Simulation summary

compound & symmetry & case & theory & result \\
\hline
CaMg5O6 & C2/m & temperature: 900, bands: hse06, carriers: electrons, doping: 19 & r2SCAN's bands fitted to HSE06's (with spin-orbit coupling) & band gap used in the calculation (HSE06 with spin-orbit coupling) 6.15 eV \\
O5Pb2W & P2_1/c & - & r2SCAN+rVV10 & total magnetic moment per atom 0.00 μB/atom \\
AsOYZn & P4/nmm & - & r2SCAN+rVV10 & max. principal κL (300 K, BTE, r2SCAN) 7.03 W/mK \\
C4Hf3Ta & R-3m & - & r2SCAN & V/N 12.1 Å³ per atom \\